DFT results

formula	symmetry	case	method	density of states within about 0.2 eV of the Fermi level [states/eV per atom]
Rh4NiZn	C2/m	(100) surface, 13.0 Å film	r²SCAN	1.494
Si4 Ti1 W1	#12	(100)-oriented surface, 13.6 Å thin film	LDA (VWN)	0.540